{"compound": "InSCl", "space_group": "P3m1, no. 156", "method": "r2SCAN+rVV10", "density [g/cm³]": 3.65, "energy above competing phases [meV/atom]": 94, "cohesive energy [eV/atom]": 3.33}
{"compound": "W2P4TeSe3", "space_group": "Pm, no. 6", "method": "r2SCAN+rVV10", "density [g/cm³]": 6.51, "energy above competing phases [meV/atom]": 100, "cohesive energy [eV/atom]": 4.41}
{"compound": "MgV2SiO8", "space_group": "I-42d, no. 122", "method": "r2SCAN+U", "density [g/cm³]": 1.82, "energy above competing phases [meV/atom]": 61}
{"compound": "PdBi", "space_group": "P6_3/mmc, no. 194", "method": "r2SCAN+rVV10", "density [g/cm³]": 11.75, "energy above competing phases [meV/atom]": -44, "cohesive energy [eV/atom]": 3.80, "states at Fermi level [per eV per atom]": 0.42, "lab value": "density = 11.88 g/cm³ (sobolevskite, X-ray density)"}